First-principles data

According to HSE06, the (Hf(Al)–Hf(Al)) defect complex in rhombohedral LaAlO3 (remark: the host may rearrange around Hf_Al–Hf_Al(0)) has a metastable transition level above valence band (+1/0) of 4.59 eV and a metastable transition level below conduction band (+1/0) of 0.87 eV.